First-principles data

- aqueous [Al(H2O)6]³⁺ ion, oct., spin mult. 1: B3LYP-D4/C-PCM with 12 explicit outer waters average aluminum–water bond length 1.909 angstrom, average number of HBs donated to the outer solvating waters 12, average number of H-bonds accepted from outer-shell waters 1